Computed values

Formula, Theory, Remark, Hopping diffusion barrier in the easiest direction [eV]
a single Cu adatom on Mo(110) under 1.5% of biaxial compression, r²SCAN+rVV10, not checked against measurements, 0.255